First-principles data

HZO (Pc, No. 7), Hf-site Y complexed with O-site N, polar orthorhombic, layer-by-layer Hf/Zr ordering on (001), defect charge 0, O site (nearest neighbors: 2 Zr at 2.04–2.16 Å, 1 Hf at 2.13 Å) by DFT-r2SCAN (remark: such values missed their lab check) -> initial-state O 1s core-level shift ΔE_B with respect to the perfect crystal for the atom at 3.1 Å from the defect centre -0.27 eV, initial-state O 1s core-level shift ΔE_B with respect to the perfect crystal for the atom at 3.3 Å from the defect centre -0.08 eV, initial-state O 1s core-level shift ΔE_B with respect to the perfect crystal for the atom at 3.5 Å from the defect centre -0.13 eV, initial-state O 1s core-level shift ΔE_B with respect to the perfect crystal for the atom at 3.8 Å from the defect centre -0.15 eV, initial-state O 1s core-level shift ΔE_B with respect to the perfect crystal for the atom at 4.2 Å from the defect centre 0.08 eV, initial-state O 1s core-level shift ΔE_B with respect to the perfect crystal for the atom at 5.6 Å from the defect centre 0.27 eV